First-principles data

Crystal, System, Method, Remark, ΔE‡ (forward) [eV], Reverse reaction barrier [eV], Energy of reaction (final minus initial state) [eV]
"terminal O with a dangling bond, attached to one Si, near the interface of SiO2 on Si(001) in model 2", "3.4 Å into the amorphous SiO2 from interface 2, total charge 0, reaction: O-H → bare O + H in a nearby bond", r²SCAN, one path at one site in one model; an end point may not be fully relaxed; not checked against measurements, 3.52, 0.44, 3.08